First-principles data

Task: estimate the r²SCAN+rVV10 result for C12H13Br2OP (space group Cc).
Answer: O 2p orbital occupancy per atom 4.9, O 2p-band center vs. VBM (occupied states) -1.97 eV, Br 4p orbital occupancy per atom 5.1 and Br 4p-band center vs. VBM (occupied states) -1.41 eV

Task: estimate the r²SCAN result for MgTa2Co3Sb3 (space group Cc).
Answer: Sb 5p orbital occupancy per atom 3.8 and Sb 5p-band center vs. VBM (occupied states) -3.76 eV

Task: estimate the r²SCAN result for tetragonal LaScAl (space group P4/nmm).
Answer: Al 3p orbital occupancy per atom 2.2 and E_F-referenced center of mass of the occupied Al 3p partial DOS -1.89 eV

Task: estimate the r²SCAN+U result for tetragonal PbCrF4 (space group I4/mcm).
Answer: Pb 6s orbital occupancy per atom 1.9, Pb 6s-band center vs. VBM (occupied states) -6.37 eV, Pb 6p orbital occupancy per atom 0.6, Pb 6p-band center vs. VBM (occupied states) -5.80 eV, Cr 3d orbital occupancy per atom 4.3 and Cr 3d-band center vs. VBM (occupied states) -1.04 eV

Task: estimate the r²SCAN+rVV10 result for tetragonal Sr2Pd3PtBi4 (space group P-4m2).
Answer: Bi 6p orbital occupancy per atom 3.6 and E_F-referenced center of mass of the occupied Bi 6p partial DOS -3.20 eV

Q: What does r²SCAN give for ZrTi2Nb (space group Pmma)?
A: The Zr 4d orbital occupancy per atom is 3.2, the E_F-referenced center of mass of the occupied Zr 4d partial DOS is -1.48 eV, the Ti 3d orbital occupancy per atom is 2.8, the E_F-referenced center of mass of the occupied Ti 3d partial DOS is -1.31 eV, the Nb 4d orbital occupancy per atom is 4.5 and the E_F-referenced center of mass of the occupied Nb 4d partial DOS is -1.66 eV.

Task: estimate the r²SCAN result for orthorhombic Sc2ZrRu3Ge3 (space group Amm2).
Answer: Ge 4s orbital occupancy per atom 1.3, E_F-referenced center of mass of the occupied Ge 4s partial DOS -9.45 eV, Ge 4p orbital occupancy per atom 3.0 and E_F-referenced center of mass of the occupied Ge 4p partial DOS -3.39 eV

Q: What does r²SCAN+rVV10 give for hexagonal Cs3Rh2Br9 (space group P63/mmc)?
A: The Cs 5p orbital occupancy per atom is 6.0, the Cs 5p-band center vs. VBM (occupied states) is -6.95 eV, the Rh 4d orbital occupancy per atom is 7.8, the Rh 4d-band center vs. VBM (occupied states) is -1.97 eV, the Br 4p orbital occupancy per atom is 5.4 and the Br 4p-band center vs. VBM (occupied states) is -2.10 eV.

Q: What does r²SCAN give for Ca2Ni4PtAs3 (space group P-4m2)?
A: The Ni 3d orbital occupancy per atom is 8.9, the E_F-referenced center of mass of the occupied Ni 3d partial DOS is -1.95 eV, the Pt 5d orbital occupancy per atom is 9.1, the E_F-referenced center of mass of the occupied Pt 5d partial DOS is -3.39 eV, the As 4s orbital occupancy per atom is 1.7 and the E_F-referenced center of mass of the occupied As 4s partial DOS is -11.96 eV.

Task: estimate the r²SCAN result for orthorhombic La2PdO4 (space group Cmce).
Answer: O 2p orbital occupancy per atom 4.8 and O 2p-band center vs. VBM (occupied states) -2.24 eV

Q: What does r²SCAN give for Sc2HfNbN4 (space group P2/m)?
A: The Sc 3d orbital occupancy per atom is 1.5, the E_F-referenced center of mass of the occupied Sc 3d partial DOS is -4.25 eV, the Hf 5d orbital occupancy per atom is 2.2, the E_F-referenced center of mass of the occupied Hf 5d partial DOS is -4.86 eV, the Nb 4d orbital occupancy per atom is 3.4 and the E_F-referenced center of mass of the occupied Nb 4d partial DOS is -4.01 eV.

Task: estimate the r²SCAN+U result for tetragonal K4LiNp3O12 (space group I4/mmm).
Answer: O 2p orbital occupancy per atom 4.6 and O 2p-band center vs. VBM (occupied states) -2.08 eV

Q: What does r²SCAN give for tetragonal Zr4CoPd (space group P4/mcc)?
A: The Zr 4d orbital occupancy per atom is 3.1, the E_F-referenced center of mass of the occupied Zr 4d partial DOS is -1.59 eV, the Co 3d orbital occupancy per atom is 7.9, the E_F-referenced center of mass of the occupied Co 3d partial DOS is -2.02 eV, the Pd 4d orbital occupancy per atom is 9.2 and the E_F-referenced center of mass of the occupied Pd 4d partial DOS is -3.94 eV.

Task: estimate the r²SCAN result for monoclinic Sr2BiIrO6 (space group P21/c).
Answer: Bi 6s orbital occupancy per atom 1.7, E_F-referenced center of mass of the occupied Bi 6s partial DOS -9.18 eV, Bi 6p orbital occupancy per atom 1.3, E_F-referenced center of mass of the occupied Bi 6p partial DOS -5.31 eV, Ir 5d orbital occupancy per atom 6.4 and E_F-referenced center of mass of the occupied Ir 5d partial DOS -4.45 eV

Task: estimate the r²SCAN+U result for trigonal MgNiCoF6 (space group P-31c).
Answer: Ni 3d orbital occupancy per atom 8.1, Ni 3d-band center vs. VBM (occupied states) -2.49 eV, Co 3d orbital occupancy per atom 7.1, Co 3d-band center vs. VBM (occupied states) -2.06 eV, F 2p orbital occupancy per atom 5.8 and F 2p-band center vs. VBM (occupied states) -3.89 eV

Q: What does r²SCAN+U+rVV10 give for monoclinic MnAl2Br2Cl6 (space group C2/m)?
A: The Mn 3d orbital occupancy per atom is 5.2, the Mn 3d-band center vs. VBM (occupied states) is -2.81 eV, the Al 3p orbital occupancy per atom is 1.5, the Br 4p orbital occupancy per atom is 5.4, the Br 4p-band center vs. VBM (occupied states) is -1.58 eV and the Cl 3p orbital occupancy per atom is 5.5.